DFT results

Calculations on Tl2Ni3F8 in C2/m with HSE06 yield a calculated electronic band gap of 4.71 eV. Calculations on Ba2ScInO6 in Fm-3m with r2SCAN yield a calculated electronic band gap of 0.00 eV. With HSE06, we obtain for C3H8ClNO4 in P21/c a calculated electronic band gap of 8.17 eV. With HSE06, we obtain for BaF in R-3m a calculated electronic band gap of 0.00 eV. With r2SCAN, we obtain for Li4CaB10O16(OH)4 in Pnc2 a calculated electronic band gap of 5.62 eV. Calculations on In3Sn2Bi in P21/m with HSE06 yield a calculated electronic band gap of 0.00 eV. With r2SCAN, we obtain for Au4InSn5 in Immm a calculated electronic band gap of 0.00 eV. With HSE06, we obtain for MgRu2Sn in Fm-3m a calculated electronic band gap of 0.00 eV. With HSE06, we obtain for MgHfNi2Bi2 in I-42d a calculated electronic band gap of 0.22 eV. With HSE06, we obtain for Rb2CoBr4 in Pnma a calculated electronic band gap of 4.19 eV. Calculations on NaSc3(H2PO3)6(HPO3)2 in P-1 with HSE06 yield a calculated electronic band gap of 7.24 eV. With HSE06, we obtain for TlB3O5 in C2/c a calculated electronic band gap of 4.71 eV.